First-principles data

With r2SCAN, we obtain for BaMnSi2S6 [C2/c] a magnetic moment of 0.00 μB per atom. With r2SCAN, we obtain for Mo2NiRh [Pmmn] a permittivity at 633 nm (ε1) of 3.7 and a permittivity at 633 nm (ε2) of 35.